DFT results

r²SCAN+rVV10 predicts that SrSc2O2 [I4/mmm] has a bulk modulus of 46 GPa.

r²SCAN predicts that hexagonal Mo<sub>7</sub>B<sub>3</sub> [P6<sub>3</sub>mc, hexagonal] has a bulk modulus of 290 GPa.

r²SCAN predicts that CuCd2GaS4 [Cm] has a bulk modulus of 43 GPa.

r²SCAN gives tetragonal Mo<sub>2</sub>Ga<sub>5</sub> [P4/mbm, tetragonal] a bulk modulus of 147 GPa.

r²SCAN+rVV10 gives stannite Cu<sub>2</sub>ZnSiSe<sub>4</sub> a bulk modulus of 75 GPa.

r²SCAN+rVV10 gives Ga2GeO5 [P-1] a bulk modulus of 161 GPa.

r²SCAN gives orthorhombic Mn<sub>2</sub>CoSn [Imm2, orthorhombic] a bulk modulus of 101 GPa.

r²SCAN+U predicts that 9R-BaMnO3 [R-3m] has a bulk modulus of 118 GPa.